1. Si₃N₄ film on the Si(001) substrate, Si atom (bonded to 4 N at 1.69 to 1.79 Å; 2.8 Å from the defect's centre; 3.1 Å into the amorphous Si3N4 from the interface) at interstitial H (charge +1; 4.2 Å into the amorphous Si3N4 from the interface) in a stack: HSE06 ΔSCF (remark: atoms' shifts narrowly missed their lab check; one small model of the interface; the frozen core made Si's shifts 12% too large in test molecules; includes this model's interface dipole) silicon 2p core-electron binding energy relative to its average inside the Si with the defect absent 2.82 eV
2. cyclo[C(CH₃)(Si)CHCHCHCH] adsorbate on Si-terminated ZrSi₂(021), Miller indices for c < a < b: rev-vdW-DF2 (remark: this method missed its lab check) ΔE_f (vs. CH₄(g), SiH₄(g), H₂(g)) 5.25 eV
3. metal–ferroelectric–metal stack (P4mm PbZr₀.₅Ti₀.₅O₃ (001) film, IrAl (001) electrodes with Ir termination, short-circuited), 17 cation planes thick, ending in PbO, ordered alloy, CsCl-type IrAl strained to fit the film, abrupt single-domain model: r²SCAN+rVV10 (remark: the same calculation in HSE06 missed its lab check; the electrode is strained by up to 5.7%) Schottky barrier for electrons Φ_Bn (P away from the contact) 1.13 eV, conduction-band offset from the electrode Fermi level (P toward the interface) 1.32 eV, hole barrier height for polarization directed away from the interface 1.66 eV, p-type SBH (polarization into the interface) 1.48 eV
4. sapphire (Al₂O₃), C(O)-Hᵢ, total magnetization (μB): 1 for q = +2, 0 for q = +1, metastable minimum for q = +2: DFT-r2SCAN (remark: one charge is never the lowest (negative U); such values missed their lab check) emission bandwidth at 0 K for electron capture by a center of charge +2 0.90 eV
5. hexagonal gallium nitride GaN [P6₃mc, #186], Na substituting for Ga at an a-type threading edge dislocation (TED), Burgers vector 1/3⟨11-20⟩, line along [0001], glide plane (1-100), core structure: 5/7 ring, one defect per 10.4 Å of line: dielectric-dependent r²SCAN hybrid on r²SCAN geometries (remark: the same calculation in r2SCAN missed its lab check in Si) binding energy to the dislocation, positive if they attract, Fermi level 51% of the way up the gap, charge +1 at the core and -2 in the bulk 2.43 eV
6. amorphous indium-zinc oxide (1:3 In:Zn), Zn atom (bonded to 4 O; 3.36 Å from the defect) at interstitial H (charge -1; as H on metal; nearest metals In at 1.8 Å, Zn at 2.5 Å, Zn at 2.6 Å, Zn at 2.7 Å and Zn at 3.2 Å): LAK on r²SCAN geometries (remark: such values missed their lab check; a learned potential made the glass; usually not the lowest form at this charge) zinc-67 quadrupolar coupling C_Q -15.9 MHz
7. N dangling bond with three Ga back bonds close to the interface of Al₂SiO₅ on (0001) GaN, 1.1 Å into the GaN from interface 2, the N face, (000-1), of GaN against Al2SiO5, total charge +1, reaction: among the atoms of N-H + H on an anion, a step that breaks N-H and O-H and forms N-H and O-H: HISS (remark: one path at one site in one model; the reactants have a lower arrangement; not checked against measurements) E(initial) − E(neutral DB) − E(H₂, gas) − E(hole at GaN VBM) -4.70 eV
8. Si, Er(Si) defect, charge state -1, Er relaxed off-center: r²SCAN + T-matrix (remark: not checked against measurements; rough, as an atom is too loosely held to be harmonic) lowest resonant phonon-scattering frequency, sharp or broad, from the scattering phase shifts 0.98 THz